Simulation summary

reaction Al(hfac)Cl* → AlCl* + hfac* on Al/Cu-terminated η2-CuAl(001) (axes b < c < a), hfac: hexafluoroacetylacetonate by rev-vdW-DF2 (remark: the saddle has no imaginary mode on a rigid slab; the barrier may be too low, as DFT didn't follow the whole path) -> r(Al···O) of the scissile bond in the transition structure 4.03 Å, transition-state net Bader charge of the adsorbate -2.16 e, ZPE(TS) − ZPE(reactant state) -0.05 eV